Calculated properties

Task: estimate the r2SCAN+rVV10 shifted to the HSE06 gap result for monoclinic HgRbCl2F (P21/m, monoclinic).
Answer: n(0) 1.77, electronic part of the relative permittivity (εel) 3.15, refractive index n (λ = 589 nm) 1.81, zero-frequency electronic birefringence Δn(0) 0.113, optical birefringence at 589 nm 0.121 and Abbe value 28

Task: estimate the HSE result for triclinic C18H14ClN3 (P-1, triclinic).
Answer: calculated bandgap energy 2.86 eV